Calculated properties

We ran BEEF-vdW on Ba2V3O9 [P21, no. 4] and found that its largest spin moment on one atom is 0.936 μB.

When Sr2MnPbTe4 [P2/m, no. 10] (in the unit cell of Sr2CaPbTe4) is calculated with DFT-r2SCAN, the largest spin moment on one atom is 4.739 μB.

When Li3IrO4 [Cmmm, no. 65] is calculated with HISS (remark: not the ground state), the largest spin moment on one atom is 0.998 μB.

We ran DFT-HSE06 on AcCuSeO6 [P312, no. 149] (in the unit cell of AcCuTeO6) (remark: doubtful: two programs disagree under PBEsol) and found that its largest spin moment on one atom is 1.048 μB.

When KGdTe2 [R-3m, no. 166] (uniaxial [0001] strain of -0.8%) is calculated with r2SCAN0, the largest spin moment on one atom is 6.855 μB.

When hexagonal gadolinium sesquioxide [P-3m1, no. 164] (-3.6% (10-10) biaxial strain, out-of-plane dimension fixed) is calculated with TASK, the largest spin moment on one atom is 6.739 μB.

When Ca2LaRuO6 [P-1, no. 2] (in the unit cell of Ba2LaRuO6) is calculated with DFT-r2SCAN, the largest spin moment on one atom is 1.898 μB.

We ran r2SCAN+rVV10 on PbMnBr2I2 [C2/m, no. 12] (in the unit cell of PbCdBr2I2) and found that its largest spin moment on one atom is 4.608 μB.

When ordered Cs0.5Rb1.5NiO2 [Amm2, no. 38] is calculated with Hartree-Fock, the largest spin moment on one atom is 1.816 μB.

When plutonium(III) chloride [P63/m, no. 176] (under biaxial strain of +3% in the (0001) plane) is calculated with DFT-HSE06, the largest spin moment on one atom is 4.774 μB.

When CsLiMnTe2 [I-4m2, no. 119] (+1.6% (001) biaxial strain, out-of-plane dimension fixed) is calculated with LDA+U+SOC (remark: not the ground state), the largest spin moment on one atom is 4.531 μB and the largest orbital moment on one atom, in size is 0.017 μB.

When Ca2CoO3 [Immm, no. 71] is calculated with r2SCAN+rVV10, the largest spin moment on one atom is 0.922 μB.